Calculated properties

According to DFT-HSE06, Bi on Si's site next to C on Si's site in diamond cubic Si [Fd-3m] (charge 0, spin 1/2, about C3v symmetry, nucleus: Bi with 1 C at 2.60 Å and 3 Si at 2.65 Å, part of the defect, 2.6 Å from the atom with the most spin) (remark: the isotropic part lacks core polarization) has an A<sub>iso</sub>(²⁰⁹Bi) of 7239 MHz and a b for ²⁰⁹Bi (A∥ = a + 2b) of 26.8 MHz.
According to DD-PBE0 on HSE06 geometries, Bi<sub>Si</sub> in β-trisilicon tetranitride (charge -2, spin 1/2, about Cs symmetry, nucleus: Bi with 4 N at 2.17 to 2.55 Å, part of the defect and with the most spin) (remark: the isotropic part lacks core polarization) has an A<sub>iso</sub>(²⁰⁹Bi) of -1504 MHz and a b for ²⁰⁹Bi (A∥ = a + 2b) of 681 MHz.